DFT results

crystal & system & functional & remark & energy with respect to the bulk monoclinic (P21/c) phase and isolated H$_{2}$O at 0 K [meV per cation] \\
\hline
free-standing Hf$_{0.5}$Zr$_{0.5}$O$_{2}$ slab (parent phase: non-polar orthorhombic Pbcn, orientation: (011), cation layers: 8) & indices defined for lattice constants 4.9, 5.7, 5.2 Å, hafnium and zirconium occupying alternate planes, double-sided adsorption with 2 H$_{2}$O per side in a 38 Å² cell & one-shot HSE06 on r2SCAN+rVV10 orbitals and geometries & not checked against measurements; it may have no barrier to the lower form; only metastable & 193.1 \\